Calculated properties

| Crystal | Symmetry | System | Functional | Surface energy [J/m2] |
|---|---|---|---|---|
| Pd2Ni | Immm | (001) surface, 12.2 Å film | MEAM (force field) | 1.79 |